Simulation summary

Task: estimate the DFT-PBEsol result for SnCo2Cr (No. 225).
Answer: N(E) within ~0.2 eV of EF 0.639 states/eV per atom, Fermi velocity averaged over the Fermi surface 1.777 10⁵ m/s, spin polarization P close to the Fermi level 94.43 %, polycrystalline shear modulus in the Voigt-Reuss-Hill approximation 82.01 GPa, E_Hill 216.5 GPa and C11 260.6 GPa

Q: What does DFT-r2SCAN give for Co4RhRuSc2C2 (No. 139)?
A: The density is 7.628 g/cm^3, the nearest-neighbor distance averaged over all atoms is 2.108 Å, the unit-cell edge length a is 5.458 Å, the unit-cell parameter c is 8.091 Å and the average distance from the Rh site to its 2 nearest neighbors is 2.035 Å.